According to r²SCAN, HfTi4Ni (P4/mmm) has a quadrupole coupling size (Ni) of 9.44 MHz and a highest NQR line (Ni) of 4.72 MHz. According to r2SCAN+rVV10, monoclinic Pb5AuCl12 (lead gold chloride) (C2/m) has a volume of 29.5 Å³ per atom. According to r2SCAN+rVV10, AlAsS3 (C2/m) (remark: elastically unstable) has an elastic constant (C44) of -16.1 GPa, an elastic constant (C55) of 19.3 GPa, an elastic constant (C66) of 10.9 GPa, an elastic constant (C15) of -2.2 GPa, an elastic constant (C25) of 0.0 GPa and an elastic constant (C35) of -5.3 GPa. According to r2SCAN with spin–orbit coupling, triclinic C12H14Cl4N2O2U (P-1) has a valence spin splitting of 0.00 meV, a valence spin splitting coefficient α of 0.00 eV Å, a conduction spin splitting of 0.00 meV and a conduction spin splitting coefficient α of 0.00 eV Å. At the r2SCAN+rVV10 shifted to the HSE06 gap level, monoclinic ordered Sr3As0.5P1.5 (P21/c) shows a refractive index at long wavelengths of 2.61, an electronic permittivity of 6.80, a refractive index at 589 nm of 3.21, a birefringence at long wavelengths of 0.048, a birefringence at 589 nm of 0.163 and an onset of direct absorption at 1 per μm of 1.74 eV. At the r²SCAN level, CaNi4C (P6/mmm) shows a resistivity times mean free path along worst axis of 28.1 ×10⁻¹⁶ Ω m². According to r²SCAN, Gd3Al5O12 (Ia-3d) has a distance to the next valence band of its spin of 0.00 eV. At the HSE06 level, orthorhombic MnVSb2O8 (Cmmm) shows a calculated least direct gap of 2.38 eV and a calculated band gap with spin-orbit coupling of 2.34 eV. According to r²SCAN, monoclinic BiInGa2S6 (bismuth indium gallium sulfide) (C2/c) has an energy of formation of -0.66 eV per atom. According to HSE06, benitoite-type KCaP3O9 has a calculated band gap of 7.04 eV. At the r²SCAN level, trigonal InRhIrO6 (indium rhodium iridium oxide) (P-31c) shows a site moments (Rh) of 0.42 μB, a site moments (Ir) of 0.87 μB and a site moments (O) of 0.20 μB. At the r²SCAN level, tetragonal Rh2InGa2 intermetallic (P4/mbm) shows an interband ε2 (0.5 eV) of 58, an interband ε2 (0.75 eV) of 25, an interband ε2 (1 eV) of 19, an interband ε2 (1.25 eV) of 20, an interband ε2 (1.5 eV) of 18 and an interband ε2 (2 eV) of 17. According to r²SCAN, rhombohedral Ba3Lu4O9 (barium lutetium oxide) (R3) has a hole mass (in the ab plane) of 5.3 m_e and a hole mass (along c) of 1.6 m_e. According to r²SCAN, monoclinic PdZr2S4 (palladium zirconium sulfide) (Cm) has a gap slope with pressure of -27.9 meV/GPa, a calculated gap slope with log volume of 1.75 eV, a calculated least direct gap slope with log volume of 1.77 eV and a hydrostatic bulk modulus of 62.6 GPa. At the r2SCAN+rVV10 level, K2(O2)Cl2 (P-3m1) shows an electron density of states mass of 21 m_e, an effective density of conduction states at 300 K of 2.5e+21 per cm³, a distance to the next conduction band of its spin of 0.00 eV, a distance to the conduction bottom of the other spin of 3.62 eV, a hole mass of 4.1 m_e and a hole density of states mass of 4.9 m_e. At the r²SCAN level, monoclinic Na2CeCu2Se4 (sodium cerium copper selenide) (C2/m) shows a hole mass (along b) of 0.39 m_e, a hole mass (at 8° from c) of 9.3 m_e and a hole mass (at 8° from the normal to the bc plane) of 39 m_e.